Calculations on the reaction CH3CH2OH* → CH3CHOH* + H* on Rh(111) precovered with 9.9 F per nm² (1.01 nm² cell) with RPBE//rev-vdW-DF2 (remark: any barrier to entering the layer is left out) yield a transition-state energy relative to the gas-phase reactant of 0.60 eV.
With RPBE//rev-vdW-DF2, we obtain for hydrogen loss from adsorbed (CH3)2NNH2 ((CH3)2NNH2* → CH3N(CH2)NH2* + H*) on the Ir(111) slab carrying 1.9 preadsorbed C5H4Me groups per nm² (1.61 nm² cell) (remark: any barrier to entering the layer is left out) a transition-state energy relative to the gas-phase reactant of 1.11 eV.